Calculated properties

1. α-quartz O$_2$Si, interstitial K atom complexed with substitutional C on the O site, charge +2, C1 symmetry, local vibrational mode: the only one, in a phonon gap: RPBE at r2SCAN's lattice (remark: its lab check passed, but had no case like this; may lie within the host's longitudinal optical band) harmonic frequency 887 1/cm
2. c-Si, interstitial C atom complexed with a substitutional Ge dopant, charge -1, Cs symmetry, local vibrational mode: the highest of 2: HSE06 at r2SCAN's lattice harmonic vibrational frequency (64-site supercell, single k-point) 1025 1/cm
3. (0001) surface of β-Si$_3$N$_4$ bearing 6.0 NH$_2$ and 6.0 NH per square nanometer, band of the umbrella of CH3 bonded to Si (2 modes per cell) at the reacting site after the step N-H* + SiMe2(NMe2)2 → N-SiMe2(NMe2)* + HNMe2, in-plane cell area of 1.5 nm²: PBEsol (remark: such values missed their lab check in r2SCAN+rVV10; the product may have lower forms) intensity-weighted band center in the harmonic approximation 1205 1/cm